{"compound": "heavily doped InGaZnO4 (R3m) in which 1.4×10²¹ rhenium atoms per cm³ replace 11.1% of the zinc atoms", "system": "crystal with distinct Ga and Zn layers, neutral supercell doping, frozen undoped r2SCAN lattice, site point group 1, scalar-relativistic (no SOC)", "method": "LAK on r2SCAN geometries", "remark": "not checked against measurements; another form is close in energy, and other methods may prefer it", "mean energy of the minority-spin Re d level in the conduction band above the valence band edge [eV]": 4.70, "minority-spin Re d conduction-band level bottom above the VBM [eV]": 4.20, "E_top(Re d, minority spin, in CB) − E_VBM [eV]": 5.27, "minority-spin Re d-level occupancy in the CB [%]": 0.0, "percentage of the minority-spin Re d level in the conduction band residing on the Re atom [%]": 65}